Calculated properties

At the r2SCAN level, Hf2TaPt9 (space group No. 123) shows a Fermi-level density of states g(EF) in the presence of SOC of 0.52 per eV per atom and a spin-orbit-corrected cohesive energy E_coh of 6.42 eV atom⁻¹.